* amorphous Ga0.9Hf0.1O1.55 on a GaN substrate: r²SCAN (remark: a learned potential made the glass) dielectric film density 5.55 g/cm³, ion-clamped dielectric constant of the insulator 3.50
* Nb3Al2C(100) [P4_132]/TaN(100) [Fm-3m] junction: r²SCAN+rVV10 work of separation 3.58 J/m2, shortest nearest-neighbor distance across the interface 2.08 angstrom, Φ(Nb3Al2C) − Φ(TaN) 0.766 eV
* TaB(010) [Cmcm]/ZnSe(110) [F-43m] junction: r²SCAN+rVV10 (remark: this method failed a lab check: work of separation) work of separation 2.50 J/m2
* AlGaN2(010) [Pmc2_1] [wurtzite (10-10)]/KCl(100) [Fm-3m] junction: r²SCAN+rVV10 work of separation 0.414 J/m2, shortest nearest-neighbor distance across the interface 2.51 angstrom, interface dipole potential step ΔV 1.72 eV